DFT results

We ran HSE on a near-interface V_Si at SiO2/4H-SiC(1-100) (4H-SiC, 0.2 Å in from interface 2, bonding 3 C + 1 O) (remark: one site in one model; this method missed its lab check) and found that its C-13 A_iso for the atom with the most unpaired spin in the -2 charge state is 67.2 MHz. When interstitial C atom in the vicinity of the SiO2/Si3N4 interface (1.3 Å into the amorphous SiO2 from interface 2, bonded to 1 N + 1 O + 1 Si at charge +2, bonded to 1 O + 2 Si at charge -2) is calculated with HSE (remark: one site in one model; this method missed its lab check), the C-13 A_iso for the atom with the most unpaired spin in the -1 charge state is 63.2 MHz.